Simulation summary

| Compound | Symmetry | Functional | Average volume per atom [Å³ per atom] |
|---|---|---|---|
| Cd2Zn2SF6 | Fd-3m | r²SCAN | 14.1 |
| Y3Ir2Ga9 | Immm | r²SCAN | 17.6 |